(101)-oriented alpha-cristobalite SiO$_{2}$ with 4.9 Q3 Si-OH surface sites per nm², band of the Si-O stretch of OH bonded to Si (one mode per cell) at the reacting site after the step O-H* + Hf(NEt2)4 → O-Hf(NEt2)3* + HNEt2, cell area 1.6 nm² / rev-vdW-DF2 (remark: not checked against measurements; the product may have lower forms) / infrared intensity (per cell, field normal to the surface): 47 km/mol